Simulation summary

Formula; Space group; System; Method; Remark; Result
NaLiPbGeS₄; #82; -; LDA; -; me* 0.38 m_e
Sc₂ZnSi₂; #127; -; r²SCAN; -; heat of formation -0.72 eV/atom
Pb4SSe2Te; P2/m; +1.6% biaxial strain in the (001) plane; GGA-PBEsol; -; "E_strained − E_unstrained 2.886 meV per atom; avg. in-plane stress (+ = tension) 1.011 GPa"
Au6Pd; P4/mmm; -; HSE; -; min. optical phonon freq. at Γ (imag. as negative) 56.35 cm^-1
Ti₃WN₂; #44; -; GGA-PBEsol; -; "G_VRH 85.50 GPa; E_VRH 226.0 GPa; unscreened plasma energy averaged over polarisation directions 3.113 eV; orientation-averaged ρλ product 14.62 10⁻¹⁶ Ω m²; Poisson's ratio from the Hill-averaged bulk and shear moduli 0.322; polycrystalline longitudinal elastic wave velocity vl 6.338 km/s"
Fe3Ge; Pm-3m; +1.6% biaxial strain in the (001) plane; HSE; without LO-TO splitting; top zone-centre optical mode 294 cm^-1
Pb₃GeS₄; #38; -; HSE; -; calculated direct band gap 1.593 eV
PbS₂ (lead(IV) sulfide); #140; -; SCAN+rVV10; -; atomic volume 23.4 Å^3/atom
KCu3O2; P-3m1; on the lattice of RbCu3O2; GGA-PBEsol; -; calculated band-gap energy 1.26 eV
Sc₆CuAuIn₄; #139; (001) plane strained biaxially by +1.5%; GGA-PBEsol; -; min. optical phonon freq. at Γ (imag. as negative) -29.12 cm^-1
YPt₂Pd; #123; -; MS2; -; "density of electronic states g(E) within roughly 0.2 eV on either side of the Fermi level 0.733 states/eV per atom; average Fermi velocity 3.780 10⁵ m/s"
Ca₂Mg₂AsSe₂Cl; #44; -; LDA; -; "relative permittivity εr (electronic contribution, averaged over directions) 6.688; long-wavelength refractive index n∞ averaged over polarisation directions 2.586"
SrMgSn; #62; -; r²SCAN; -; "G_VRH 30.48 GPa; E_VRH 72.90 GPa; Poisson's ratio from the Hill-averaged bulk and shear moduli 0.196; polycrystalline longitudinal elastic wave velocity vl 4.319 km/s; transverse elastic wave velocity in the polycrystal 2.655 km/s; elastic-constant Debye temperature TD 282.2 K"
Cu₂HgPbS₄; #121; (001) plane strained biaxially by -1%; r²SCAN; -; min. optical phonon freq. at Γ (imag. as negative) 44.92 cm^-1
ordered CuIn₀.₅Ga₀.₅Se₂; #82; -; M06-2X; -; calculated band-gap energy 4.02 eV
Cu₂In; #227; -; r²SCAN; -; "cell parameter a 7.056 Å; density 9.148 g/cm3; mean nearest-neighbour distance 2.638 Å; minimum distance from Cu to any other atom 2.495 Å"
YZrB₄; #71; -; SevenNet-0 (machine-learned potential); -; "G_VRH 115.1 GPa; E_VRH 288.2 GPa; Poisson's ratio from the Hill-averaged bulk and shear moduli 0.252; polycrystalline longitudinal elastic wave velocity vl 7.890 km/s; transverse elastic wave velocity in the polycrystal 4.542 km/s; elastic-constant Debye temperature TD 673.5 K"
LaTaNbAu2; I-4m2; -; r²SCAN; -; density of electronic states g(E) within roughly 0.2 eV on either side of the Fermi level 1.191 states/eV per atom
Ag₂CuTaTe₄; #111; pressurized to 6 GPa; LDA; -; calculated band-gap energy 0.69 eV
BeMg₃SeS₃; #8; -; r²SCAN+D3(BJ); doubtful; hole effective mass mh* harmonically averaged over directions 0.801 m_e
SrAgPO₄; #82; -; r²SCAN; -; heat of formation -2.30 eV/atom
SrCaCdI₆; #149; -; mBEEF; doubtful: it includes the strain energy of another functional's geometry; heat of formation -1.56 eV/atom
ZrRuGa; P-62m; -; PBEsol+DMFT; -; "long-time d-shell moment in the paramagnet (maximum over sites) 0.076 μB; maximum short-time (τ = 0) d-shell moment 1.496 μB; quasi-particle mass in units of the bare band mass 1.053"
ordered Mo₀.₅W₀.₅Si₂; #65; -; optB86b-vdW; -; heat of formation -0.40 eV/atom